DFT results

| compound | symmetry | system | method | remark | result |
|---|---|---|---|---|---|
| Be2Zn4S5Se | P3m1 | - | MACE-MPA-0 (machine-learned potential) | - | Hill shear modulus 35.27 GPa; modulus of elasticity (Hill average) 91.19 GPa; c11 119.2 GPa; c12 52.45 GPa; c13 40.21 GPa; c33 158.7 GPa |
| CaIrN | P42/mmc | - | HSE | doubtful: it relaxed to a cell whose proportions differ from the given one's by over 8%; without LO-TO splitting | highest optical phonon frequency at Γ 915 cm^-1 |
| NbPt2Cu | Pmmm | on the lattice of WPt2Cu | HSE | - | lowest zone-center optical phonon frequency (negative if imaginary) 105.2 cm^-1 |
| CsRbZnSe | F-43m | - | PET-OMat-S (machine-learned potential) | - | average volume per atom 39 Å³/atom |
| TiNbP2 | P-3m1 | - | HISS | - | calculated band gap 0.0 eV |
| HfAu3 | I4/mmm | - | GGA-PBEsol | - | compression modulus 177 GPa |
| NbVW | P4/nmm | - | MACE-MPA-0 (machine-learned potential) | - | c44 23.23 GPa; Poisson's ratio (Hill) 0.407; longitudinal acoustic velocity (polycrystalline average) 5.120 km/s; speed of sound (shear waves, polycrystal) 2.027 km/s; Debye temperature from elastic constants 271.4 K |
| BiTeF | P63mc | +1% biaxial strain in the (0001) plane | r²SCAN | - | εs 49 |
| HgGa4P4S | R3m | - | PET-MAD-S 1.6 (machine-learned potential) | - | average volume per atom 21 Å³/atom |
| InGe | Fd-3m | - | HISS+SOC | - | electronic DOS in a window of about ±0.2 eV centered on the Fermi energy 0.420 states/eV per atom |
| W8Al3C | P422 | - | GGA-PBEsol | - | electronic DOS in a window of about ±0.4 eV centered on the Fermi energy 0.629 states/eV per atom |
| MgGa2SiO6 | R3 | - | r2SCAN+D3(BJ) | - | average volume per atom 9 Å³/atom |